Computed values

r2SCAN+rVV10 predicts that monoclinic Li3Sr2USe6 (C2/m) has a mean electron effective mass of 8.10 electron masses. r2SCAN+rVV10 predicts that C13H9Cl2N5 (P-1) has a mean electron effective mass of 5.70 electron masses. r2SCAN+rVV10 gives monoclinic K3ScSb2S6 (C2/m) a mean electron effective mass of 0.62 electron masses. r2SCAN predicts that triclinic Cs2H3AsSeO8 (P-1) has a mean electron effective mass of 0.60 electron masses. r2SCAN predicts that Rb2PbIn2O6 (C2/m) has a mean electron effective mass of 0.39 electron masses. r2SCAN+rVV10 predicts that monoclinic ZnF2·2H2O (C2/m) has a mean electron effective mass of 0.48 electron masses. r2SCAN predicts that Ca2Pd(PO4)2 (C2/m) has a mean electron effective mass of 2.40 electron masses. r2SCAN+U predicts that NaMnF4 (P21/c) has a mean electron effective mass of 9.90 electron masses. r2SCAN predicts that cubic In3(PO4)2 (I-43d) has a mean electron effective mass of 1.90 electron masses. r2SCAN gives triclinic Tl2FePuO8 (P-1) a mean electron effective mass of 0.53 electron masses. r2SCAN+rVV10 gives monoclinic Na2Zn3(SeO3)4·2H2O (C2/c) a mean electron effective mass of 3.20 electron masses. r2SCAN+rVV10 gives rhombohedral MgMnTe2 (R3m) a mean electron effective mass of 2.10 electron masses. r2SCAN+U predicts that triclinic Sr4Fe2WMoO12 (P-1) has a mean electron effective mass of 1.70 electron masses. r2SCAN predicts that Mg3AsN (P4/mbm) has a mean electron effective mass of 0.33 electron masses. r2SCAN+rVV10 gives trigonal Rb3P2Br9 (P-3m1) a mean electron effective mass of 0.35 electron masses. r2SCAN gives hexagonal K3YSi2O7 (P63/mmc) a mean electron effective mass of 0.62 electron masses.